{"formula": "low-density amorphous InGaZnO4 (5.53 g/cm³)", "case": "O atom (bonded to 1 Ga and 2 Zn; to 1 Ga and 3 Zn without the defect; 3.80 Å from the defect) at interstitial H (charge -1; as H on metal; nearest metals Zn at 1.8 Å, In at 1.9 Å, Zn at 2.5 Å, Ga at 2.8 Å and In at 3.1 Å)", "xc": "HSE06 on r2SCAN geometries", "remark": "such values missed their lab check; a learned potential made the glass; usually not the lowest form at this charge", "nuclear quadrupole coupling constant C_Q of ¹⁷O [MHz]": 4.82}